{"compound": "Ba2Ag5BiS6", "space_group": "C2/m", "system": "As substituting for S (next to 3 Ag, 2 Ba and 1 Bi), 8.33% As", "method": "DFT-r2SCAN", "lattice constant a [Å]": 13.99, "lattice constant b [Å]": 4.247, "lattice constant c [Å]": 11.32, "mean distance from the doped site to its 6 nearest neighbours [Å]": 2.904, "change in volume per atom [%]": 1.058}
{"compound": "C4Ta3Ti3V2", "space_group": "P3m1", "system": "Hf dopant on a Ta site (Hf(Ta)) (site 2 of 3), 1 out of 12", "method": "optPBE-vdW", "density of states within about 0.4 eV of the Fermi level [states/eV per atom]": 0.714, "spin polarisation near the Fermi level [%]": 14.59, "largest spin moment on one atom [μB]": 1.373}
{"compound": "CuGa4Rh3Sr2", "space_group": "P-4m2", "system": "neutral H at an interstitial site (H(i)), relative to the pure elements, supercell of 30 atoms", "method": "vdW-DF3-opt1", "remark": "doubtful: it includes the strain energy of another functional's geometry", "formation energy [eV]": 0.01}
{"compound": "Au3CuGa4Sr2", "space_group": "C222", "system": "neutral interstitial Cu (Cu(i)), 30 atoms per supercell", "method": "DFT-r2SCAN", "largest shift of a host atom [Å]": 0.421}
{"compound": "NiAl6", "space_group": "R-3", "system": "(10-10) surface, 10.5 Å film", "method": "r²SCAN+rVV10", "surface energy [J/m2]": 1.28}
{"compound": "Au", "space_group": "Im-3m", "system": "(311) facet, slab thickness = 3.4 Å", "method": "DFT-r2SCAN", "remark": "doubtful", "work function [eV]": 5.19, "measured": "Au (phase not stated): work function = 5.2 eV (clean surface, in situ, UPS)"}
{"compound": "Hf2PtV3", "space_group": "R-3m", "system": "neutral Pt vacancy (Vac(Pt)), 24 atoms per supercell", "method": "DFT-HSE06", "density of states within about 0.4 eV of the Fermi level [states/eV per atom]": 0.702}
{"compound": "MnP-type PdSi", "space_group": "Pnma", "system": "Co dopant on a Pd site (CoPd), 1 out of 16", "method": "DFT-HSE06", "substitution energy [eV]": 0.81}